hydroxylated monoclinic HfO2(-111), with 2.3 terminal OH and 2.3 bridging OH per nm², surface O atom (bonded to Hf, and to Ta of the adsorbate; accepting an H bond from O; level with the adsorbate-free surface's top heavy atom) beside the adsorbed product of the step O-H* + Ta(NtBu)(NEt2)3 → O-Ta(NtBu)(NEt2)2* + HNEt2, coverage 0.76 per nm²
functional: r2SCAN ΔSCF on r2SCAN+rVV10 geometries
remark: its lab check passed, but had no case like this; the product may have lower forms
O 1s BE (vs. E_vac of the adsorbate-free surface, one-point calibration to experiment): 535.30 eV
O 1s core-level shift with respect to the substrate line: 0.10 eV
initial-state contribution to the O 1s core-level shift relative to the substrate peak: 0.21 eV
screening component of the substrate-referenced oxygen 1s binding-energy shift: -0.11 eV